Simulation summary

At the r2SCAN+rVV10 level, the (11-1) surface of monoclinic BaBiO3 in C2/m shows a surface energy γ of 0.69 J/m2.